First-principles data

Within DFT-HSE06, a Mg-vacancy complex (v(C)–Mg(C)) in cubic diamond (carbon) (charge -2, spin 1, about D3d symmetry, nucleus: C with 3 C at 1.50 Å and 1 Mg at 2.07 Å, with the most spin, mean of 6 alike) is found to have an isotropic ¹³C hyperfine coupling constant of 48.6 MHz, a dipolar part of the ¹³C hyperfine interaction, (A∥ − A_iso)/2 of 14.6 MHz, a local spin population from Voronoi analysis of 0.253 electrons, an atomic s spin population ρ_s (PAW sphere) of 0.018 electrons and a p-projected spin magnetization within the atom's PAW sphere of 0.158 electrons.
Within PBEsol on HSE06 geometries, S substituting for C complexed with C on the Si site (S(C)–C(Si)) in 4H-silicon carbide (4H polytype, charge +1, spin 1/2, on the hexagonal site of C and the quasi-cubic site of Si, about Cs symmetry, nucleus: C with 3 C at 1.56 to 1.58 Å, part of the defect and with the most spin) is found to have an isotropic ¹³C hyperfine coupling constant of 65.5 MHz, a dipolar part of the ¹³C hyperfine interaction, (A∥ − A_iso)/2 of 48.8 MHz and a local spin population from Voronoi analysis of 0.449 electrons.